Computed values

Formula; Symmetry; Case; Theory; Remark; Result
TlGeBiI6; P312; -; vdW-DF3-opt2; -; calculated minimum direct energy gap 1.865 eV
C₄H₈N₁₀S₈; P1̄, no. 2; -; HSE06+D3(BJ); -; calculated minimum direct energy gap 2.021 eV
SiC₂N₄; Pn3̄m, no. 224; -; evGW@r²SCAN; doubtful: the step to a band edge, which was taken from another method's bands, may not hold here; calculated minimum direct energy gap 7.013 eV
C₈H₄N₂S₂; P2₁/c, no. 14; at 3 gigapascals; HSE06+D3; -; "calculated minimum direct energy gap 3.670 eV; directionally averaged hole effective mass (harmonic mean) 1.895 m_0"
Ba2SrSn2O7; I4/mmm; at 15 GPa; DFT (r2SCAN); -; calculated minimum direct energy gap 4.255 eV
CO₂; Pbcn, no. 60; at 2 gigapascals; HSE06+D3; -; calculated minimum direct energy gap 8.479 eV
Al2PAs; R3m; -0.8% biaxial strain in the (10-10) plane; hybrid DFT (HSE06); -; "calculated minimum direct energy gap 2.953 eV; energy relative to the unstrained structure 1.522 meV atom⁻¹; mean in-plane normal stress in the tension-positive convention -1.384 GPa"
PtSi₂O₄; P2₁/c, no. 14; -; DFT (LDA); -; calculated minimum direct energy gap 0.636 eV
C₁₈H₁₂N₄; P1̄, no. 2; at 1 gigapascals; SCC-DFTB+LJ (tight binding); -; calculated minimum direct energy gap 1.864 eV
Ta₂BaS₆; C2/m, no. 12; biaxial ε_∥ = -1%, (100) plane; mTASK; -; calculated minimum direct energy gap 2.057 eV
C4H4I2ZnN2; Imma; at 1.5 GPa; sX-LDA; -; calculated minimum direct energy gap 2.388 eV
ordered W₀.₇₅Mo₀.₂₅O₃; I4mm, no. 107; biaxial ε_∥ = -2%, (110) plane; evGW0@PBEsol; -; calculated minimum direct energy gap 1.347 eV
Al₂SSe₂; I4₁md, no. 109; at 2 gigapascals; hybrid DFT (HSE06); -; "calculated minimum direct energy gap 3.424 eV; directionally averaged hole effective mass (harmonic mean) 0.471 m_0"
AgSc₅SeS₇; R3m, no. 160; -; hybrid DFT (HSE06); -; calculated minimum direct energy gap 2.472 eV
HfCdCu₂Se₄; I4̄2m, no. 121; ε = +1% along [001], all other strain components zero; hybrid DFT (HSE06); -; "calculated minimum direct energy gap 2.115 eV; energy relative to the unstrained structure 0.349 meV atom⁻¹; σ (uniaxial, tension positive) 0.699 GPa"
Al2ClBr5; Pm; -; r²SCANh; -; calculated minimum direct energy gap 5.494 eV